Calculated properties

Crystal & Space group & System & Functional & Result \\
\hline
S3SnSr2 & C2/c & (0 0 1) slab, d_slab = 7.9 Å & r2SCAN+rVV10 & surface formation energy 0.56 J/m² \\
Br6Li2Th & P-31m & - & r2SCAN+D3(BJ) & formation enthalpy -2.06 eV/atom \\
RbIO3 (rubidium iodate) & Pmn21 & (1 1 0) slab, d_slab = 10.9 Å & PBEsol & CBM depth below vacuum 2.87 eV \\
BiIn2Sb & P-4m2 & substitutional Tl on the In site (Tl_{In}), site fraction 1/16 & r2SCAN+D4 & substitution energy E_sub 0.60 eV \\